Computed values

freestanding Hf0.5Zr0.5O2 membrane with (100) faces and 6 cation layers, derived from the antipolar orthorhombic Pbca polymorph, orientation given in the axes of a 10.0 × 5.2 × 5.1 Å cell, Hf planes alternating with Zr planes, 1 HF per surface, in-plane cell area 27 Å²
functional: r2SCAN+rVV10
remark: not checked against measurements
change from the bulk in the spacing between cation layers 1 and 2 (counted from the surface, mean of both faces): -0.2 %
change from the bulk in the spacing between cation layers 2 and 3 (counted from the surface, mean of both faces): 0.0 %
change from the bulk in the spacing between cation layers 3 and 4 (counted from the surface, mean of both faces): -0.1 %

amorphous oxide with a metal composition of In:Ga:Zn = 1:3:2, H atom (of a hydroxyl; nearest O at 0.981 and 1.82 Å; its O has Ga at 1.83 Å (which has 4 O), Zn at 1.92 Å (4 O)) at interstitial H (charge +1; as a hydroxyl; nearest metals Ga at 2.4 Å, Zn at 2.6 Å, Ga at 2.7 Å, Ga at 2.9 Å and Zn at 3.0 Å)
functional: HSE06 on r2SCAN geometries
remark: such values missed their lab check, which had only other elements; a learned potential made the glass
quadrupole coupling C_Q of ²H: 0.241 MHz
field-gradient asymmetry η: 0.09

a single Co adatom on Ta(110) with Cu in a quarter of its top layer
functional: r2SCAN+rVV10
remark: functionals disagree on its spin; the added element's arrangement is assumed
distance to the nearest Ta atom (at the easiest hop's saddle): 2.42 Å
height above the clean surface's outermost atom (at the easiest hop's saddle): 1.87 Å
Bader charge (at the easiest hop's saddle): -0.40 e
magnitude of its Hirshfeld spin moment (at the easiest hop's saddle): 1.85 μB

3-atom Co nanocluster on the Ge(100)-(2×1) surface whose dimer atoms are each terminated by one H, lowest-energy configuration found, surface reaction allowed
functional: r2SCAN+rVV10
remark: this method missed its lab check; an atom lies within the surface; it reacts with the surface, and a lower structure may well be missing; the reference is hcp Co, though this method puts fcc lower
energy per atom relative to the bulk metal: 1.49 eV

monoclinic HfO2 (space group P21/c), Si on Hf's site next to a vacancy of O, on the O site with 3 Hf neighbours at a mean 2.08 Å, net spin 0 μB at charge +2 and 1 μB at charge +1
functional: HSE06 hybrid DFT
remark: one charge is never the lowest (negative U); the host also self-traps holes; such energies were too low in their lab check
vertical emission energy if radiative (hole capture at charge +1): 2.84 eV
vertical photoionization energy (hole release from charge +2): 5.56 eV

Ga-doped Σ3 (112)[1-10] symmetric tilt grain boundary of fcc Al, Al substitutional site, 2.1 Å off the boundary plane, 1 solute/0.78 nm²
functional: r2SCAN meta-GGA
remark: this method missed its lab check
segregation energy from a substitutional site in bulk Al (negative if bound): -0.16 eV

perovskite (BaTiO3)_8 cell with 1 O missing and Er occupying 2 of the Ti positions, most favorable arrangement found, P1 symmetry, no external stress
functional: r2SCAN+rVV10
remark: not checked against measurements
effective coordination number of Er: 5.9
largest displacement of Er from its ideal site: 0.07 Å
mean bond length of Ti: 1.906 Å
shortest bond of Ti: 1.819 Å
effective coordination number of Ti: 4.6
largest displacement of Ti from its ideal site: 0.27 Å

wurtzite AlN with Sr on 12.5% of the cation sites and Ge on 12.5% of the cation sites, stress-free, one quasi-random Al36Sr6Ge6N48 cell
functional: r2SCAN+rVV10
mean Bader charge of N: -2.29 e

ferroelectric lithium metaniobate, interstitial molybdenum (Mo_i)
functional: HSE06 hybrid DFT
remark: the guest may have taken a host atom's site
distance from the Mo atom to its nearest neighbour, O (charge +2): 2.08 Å

reaction of B(CH3)2(OH) with H2O to form B(CH3)(OH)2 and CH4 in the gas phase
functional: CCSD(T)//ωB97X-D3(BJ)
reaction enthalpy at 298 K: -129.7 kJ/mol

ordered In0.25Al0.75P (space group P-43m), hafnium-on-aluminum substitution (Hf_Al), chemically ordered alloy
functional: r2SCAN meta-GGA
distance from the Hf atom to its nearest neighbour, P (charge 0): 2.52 Å
displacement of the Hf atom from the lattice site (charge 0): 0.01 Å

gallium monoarsenide (GaAs), arsenic-hydrogen pair (As_Ga–H_i), charge 0, spin 1/2, about C3v symmetry, nucleus: As with 3 Ga at 2.43 Å, 4.06 Å from the atom with the most spin
functional: HSE06 hybrid DFT
remark: this charge is never the stable one
net spin on the atom (in its Voronoi cell): 0.068 electrons
net s spin on the atom (in its PAW sphere): 0.005 electrons
net p spin on the atom (in its PAW sphere): 0.029 electrons

hexagonal La2O3 (space group P-3m1), Ge on La's site next to a vacancy of O, charge 0, spin 1/2, on the O site with 4 La at a mean 2.39 Å, about Cs symmetry, nucleus: O with 4 La at 2.32 to 2.57 Å, part of the defect, 3.39 Å from the atom with the most spin
functional: HSE06 hybrid DFT
remark: this charge is never the stable one
principal ¹⁷O hyperfine value (smallest in size): -3.99 MHz
principal ¹⁷O hyperfine value (middle in size): -4.12 MHz
principal ¹⁷O hyperfine value (largest in size): -10.5 MHz
core-polarization part of the isotropic ¹⁷O hyperfine coupling: 1.59 MHz

cubic diamond (carbon), palladium substitutional (Pd_C), μ_tot(q = +1) = 1 μB, μ_tot(q = 0) = 2 μB
functional: HSE06 hybrid DFT
remark: the spin is unsure; such values missed their lab check
relaxation energy (charge +1, from the geometry of charge 0): 0.25 eV
Huang Rhys factor (charge +1, from the geometry of charge 0): 7.6
effective phonon energy (charge +1, along the +1/0 configuration coordinate): 33 meV
relaxation energy (charge 0, from the geometry of charge +1): 0.23 eV
Huang Rhys factor (charge 0, from the geometry of charge +1): 7.0
effective phonon energy (charge 0, along the +1/0 configuration coordinate): 32 meV

Ru(10-10) with 1.1 Cl/nm² on the terrace, etch step *RuO + *Cl → RuOCl(g) (the Ru is an adatom, and takes Cl from the terrace), 0.92 nm² surface cell
functional: RPBE//r2SCAN+rVV10
remark: not checked against measurements; its electronic state is in doubt; r2SCAN+rVV10's magnetism here may be an artefact; the saddle may be that of another motion
activation barrier: 0.41 eV
reverse barrier (from the adsorbed products): 0.35 eV

gallium monophosphide (GaP), nitrogen-silicon pair (N_P–Si_Ga), charge 0, spin 1/2, about Cs symmetry, nucleus: Ga with 4 P at 2.35 to 2.42 Å, 4.08 Å from the atom with the most spin
functional: r2SCAN on HSE06 geometries
remark: probably depends on the cell's size; rough, as it's sensitive to the k-mesh; the isotropic part lacks core polarization; in a test radical the isotropic part was over 25% off the all-electron value
isotropic ⁶⁹Ga hyperfine coupling a: 76.3 MHz
axial ⁶⁹Ga hyperfine coupling b (A∥ = a + 2b): 2.72 MHz